Calculated properties

Calculations on the etch step (*O)SiF3 + HF(g) + NH3(g) → *OH + NH3(g) + SiF4(g) (HF breaking the last Si-O back bond, with NH3 as the proton's relay; once the site has reacted with 2 HF) on amorphous SiO2 surface bearing 4.1 OH per square nanometre (bonded neighbors of one Si in the initial state: F (1.57 Å), F (1.57 Å), F (1.57 Å), O (1.59 Å), lateral cell area 1.45 nm²) with ωB97M-V//r2SCAN+rVV10 with a CCSD(T) cluster correction (remark: not checked against measurements; one patch of a glass that a learned potential made; one site of one small amorphous model; the surface is metastable, as it has a lower form) yield a co-desorption energy of the two gaseous products of 0.91 eV.